Computed values

| formula | space group | case | theory | density of states within about 0.4 eV of the Fermi energy [states/eV per atom] |
|---|---|---|---|---|
| Mo<sub>3</sub>N<sub>4</sub>W | P6<sub>3</sub>mc | at 2.5 GPa | r2SCAN meta-GGA | 0.367 |